tetragonal MnSr2O4 (I4/mmm, No. 139), uniaxially strained by +1% along [110] by DFT-r2SCAN => orientationally averaged effective hole mass (harmonic average) 2.310 m0, largest atomic spin magnetic moment 2.739 Bohr magnetons, E_strained − E_unstrained 0.825 meV atom⁻¹, σ (uniaxial, tension positive) 2.312 GPa; vs observed: unstrained MnSr2O4 (K2NiF4 type, I4/mmm): ordered moment = 2.42 μB (for Mn, along c, neutron diffraction)
PtNi5 (Pmmm) by DFT (LDA) => DOS within ~0.2 eV of EF 1.752 states/eV per atom, spin polarisation in the vicinity of the Fermi level -72.36 %, largest atomic spin magnetic moment 0.693 Bohr magnetons
trigonal GeSi7C8 (P3m1, No. 156), uniaxially strained by +1.5% along [0001] by DFT-PBE => effective mass of electrons 0.36 m0
trigonal HgCd2S2Se (P3m1, No. 156) by Stillinger-Weber (force field) => G_VRH 31.94 GPa, VRH Young's modulus 81.51 GPa, elastic constant C11 106.5 GPa, elastic constant C12 39.38 GPa, elastic constant C13 36.12 GPa, elastic constant C33 109.9 GPa
In2SbBi (R3m), +1.6% biaxial strain in the (0001) plane by DFT-PBEsol => E_strained − E_unstrained 4.092 meV atom⁻¹, average in-plane normal stress (+ tensile, − compressive) 1.122 GPa
FeCoNi2 (R-3m), -1.5% biaxial strain in the (0001) plane, other dimensions held by DFT-r2SCAN => DOS within ~0.2 eV of EF 0.846 states/eV per atom, average vF 3.709 10⁵ m/s, spin polarisation in the vicinity of the Fermi level -69.61 %, largest atomic spin magnetic moment 2.732 Bohr magnetons
hexagonal Mo3TiS8 (P-6m2, No. 187) by DFT-PBEsol (remark: doubtful: the average over energy may be far from the value at the Fermi level itself, and can even change the other way) => DOS within ~0.4 eV of EF 0.136 states/eV per atom
Ce3HfO8 (P4/mmm) by DFT-PBEsol => density 8.088 g cm⁻³, average distance from each atom to its closest neighbor 2.282 angstrom, a 3.742 angstrom, lattice parameter c 10.65 angstrom, avg. NN distance at the Hf site (8 neighbors) 2.234 angstrom
orthorhombic CoRhFe2 (Cmmm, No. 65) by DFT-PBE => net magnetic moment μ 2.1 μB/atom
cubic ZrPbO3 (Pm-3m, No. 221), initial space group: Pm-3m by DFT-PBEsol => calculated minimum vertical band gap 2.293 eV
Ga2SeS, sheet, -1% uniaxial strain along a shortest lattice vector by PW91 (remark: doubtful) => IP 6.0 eV
KSb2NbO6 (P4mm) by DFT (LDA) => orientationally averaged effective hole mass (harmonic average) 5.641 m0
orthorhombic Ru2CoHf3B3 (Amm2, No. 38), (100)-plane biaxial strain: +2%, cell clamped out of plane by DFT-PBEsol => average in-plane normal stress (+ tensile, − compressive) 10.86 GPa
cubic BiAg2Li (Fm-3m, No. 225) by DFT-PBEsol => V/N 20 Å³/atom
rutile SnO2 (P42/mnm, No. 136), uniaxially strained by +1.5% along [001] by DFT-PBEsol (remark: doubtful) => orientationally averaged effective hole mass (harmonic average) 1.300 m0
cubic InSc3N4 (Pm-3m, No. 221) by PBE+D2 => orientationally averaged effective hole mass (harmonic average) 0.564 m0
monoclinic AlGaLu2O6 (C2/m, No. 12) by DFT-PBE (remark: doubtful: it includes the strain energy of another functional's geometry) => formation energy per atom -2.8 eV atom⁻¹
tetragonal Pb2AlLiO6 (P4/mmm, No. 123) by SevenNet-0 (machine-learned potential) => V/N 14 Å³/atom
MgHgSe2 (R3m), -0.8% biaxial strain in the (0001) plane by DFT-PBE => lowest zone-center optical phonon frequency (negative if imaginary) 32.86 cm-1
orthorhombic NbTi (Pmmn, No. 59) by MACE-MPA-0 (machine-learned potential) => V/N 18 Å³/atom
NaFeO2 (P41212), started as P41212 by SCAN (remark: not the ground state; doubtful: it includes the strain energy of another functional's geometry) => formation energy per atom -1.7 eV atom⁻¹; vs observed: NaFeO2 (phase not stated): formation enthalpy = -706.1 kJ/mol (298.15 K)
monoclinic Co2PdPtSi4 (Pm, No. 6) by DFT-PBE => avg. NN distance at the Co site (10 neighbors) 2.579 angstrom
In5Al2GaS8 (C2) by optB88-vdW (remark: doubtful: it includes the strain energy of another functional's geometry) => formation energy per atom -0.8 eV atom⁻¹
monoclinic FeMoTi2 (P2/m, No. 10) by DFT-r2SCAN (remark: doubtful) => net magnetic moment μ 0.1 μB/atom